{"formula": "Hf3W3N", "sg": "Fd-3m", "xc": "r2SCAN", "volume [Å³/atom]": 16.6}
{"formula": "Sr2LaAlO5", "sg": "Ima2", "xc": "HSE06", "volume [Å³/atom]": 14.4}
{"formula": "Pb3SnTe4", "sg": "P4/mmm", "xc": "r²SCAN+rVV10", "volume [Å³/atom]": 33.6}
{"formula": "Sr4AsTe2Br", "sg": "I4/mmm", "xc": "r²SCAN+rVV10", "volume [Å³/atom]": 34.9}
{"formula": "BeHfTe", "sg": "P4/nmm", "xc": "r²SCAN+rVV10", "volume [Å³/atom]": 21.4}
{"formula": "Zr4O4Se3S", "sg": "R3", "xc": "r2SCAN", "volume [Å³/atom]": 16.4}
{"formula": "Rb7Hf32Cl39", "sg": "C2/m", "xc": "r²SCAN+rVV10", "volume [Å³/atom]": 24.6}
{"formula": "Li2BaMg2SiTe2", "sg": "R-3m", "xc": "r2SCAN", "volume [Å³/atom]": 27.2}
{"formula": "AgVF6", "sg": "P2_1/m", "case": "nonmagnetic calculation", "xc": "r2SCAN", "volume [Å³/atom]": 14.4}
{"formula": "Tb5ZrN6", "sg": "C2/m", "xc": "r2SCAN", "volume [Å³/atom]": 14.3}
{"formula": "Pt2OS", "sg": "P-4m2", "xc": "HSEsol", "volume [Å³/atom]": 15.0}
{"formula": "Hf6Ga2Pb3C3", "sg": "P-3m1", "xc": "r2SCAN", "volume [Å³/atom]": 18.9}
{"formula": "FrCsS", "sg": "Pnma", "xc": "rev-vdW-DF2", "volume [Å³/atom]": 40.8}
{"formula": "Lu2Mg2Ga2HfGeO12", "sg": "Ibca", "xc": "HSEsol", "volume [Å³/atom]": 11.3}
{"formula": "Na2SrTeI2", "sg": "P4/nmm", "xc": "r²SCAN+rVV10", "volume [Å³/atom]": 34.7}
{"formula": "Hf5N6", "sg": "P-3m1", "xc": "r2SCAN", "volume [Å³/atom]": 11.9}